Calculated properties

[OFR2] NdRu2CP [Cmcm]: calculated band gap E_g = 0.00 eV